First-principles data

[HSE06] Ba3CaTeSe3 (Amm2): average nearest-neighbor distance around Te (CN = 6) = 3.355 Å
[PBEsol+DMFT] AsNbNi (Pnma, orthorhombic): largest local d moment surviving at long times in the paramagnet = 0.028 μ_B, largest instantaneous d-shell moment m_inst = 1.724 μ_B, quasiparticle mass enhancement factor m*/mb = 1.169
[r2SCAN+SOC] TaNbGe (Pnma), (001) surface, 16.9 Å film: workfunction = 4.3 eV
[HSE06] MgSe5Sn4 (C2/m, monoclinic), Ge dopant on a Sn site (Ge(Sn)) (site 2 of 2), 1 out of 12 (remark: doubtful: a reported test of magnetic order or of stability may not show what is said of it): ΔE_sub = 0.5 eV